Within HSE12s, a freestanding sheet of SeTe2 (2L, θ = 180°, Te atop Te) is found to have a calculated band gap of 0.63 eV. RuPtCoNi2Al3 (R3m) (1 + 1 superlattice) was studied in MS0, where its calculated band gap equals 0.00 eV.